Computed values

Co₂NiSi₆ (space group P3̄m1), at 12 GPa / DFT (PBEsol) / V/N 11.9 Å³/atom